Simulation summary

a free-standing (110) film of 4 cation layers cut from tetragonal (P42/nmc) Hf0.5Zr0.5O2, indexed on a 3.6 × 3.6 × 5.2 Å cell, Hf and Zr in alternate planes, bare, held to its symmetry by HSE06 on r2SCAN+rVV10 geometries (remark: not checked against measurements) => bulk energy of the parent phase with respect to monoclinic P21/c bulk 124.8 meV per cation